Crystal; Case; Method; Mean distance from B to 3 O neighbours (for the defect's B, 78-site cell, one k-point) [Å]; Mean distance from Al to 4 O neighbours (for the defect's Al, 78-site cell, one k-point) [Å]
magnesia; pair made of B substituting for Mg and Al substituting for Mg, charge state +2, Cs symmetry; PBEsol at r2SCAN's lattice; 1.413; 1.952